Computed values

Calculations on orthorhombic Be2RaAsP (Cmcm, orthorhombic) with r2SCAN yield an electron effective mass of 0.47 m_0.
With HISS, we obtain for rhombohedral Zn4PbS2Se3 (R3m, rhombohedral) an electron effective mass of 0.89 m_0.
With r2SCAN, we obtain for rhombohedral SnPb2Cl6 (R-3m, rhombohedral) an electron effective mass of 0.64 m_0.
Calculations on CsRbAs2F8 (C2) with LDA yield an electron effective mass of 1.84 m_0.
Calculations on monoclinic SnHf2S4Se2 (Cm, monoclinic) with r²SCAN+rVV10 yield an electron effective mass of 0.49 m_0.
Calculations on tetragonal MgHg2PbS4 (I-4, tetragonal) with r2SCAN yield an electron effective mass of 1.05 m_0.
Calculations on K2HOCl (P21/m) with PBEsol+D3 yield an electron effective mass of 0.46 m_0.
Calculations on tetragonal ordered Cs0.5Rb0.5SrAs (P4mm, tetragonal) with vdW-DF3-opt1 yield an electron effective mass of 0.22 m_0.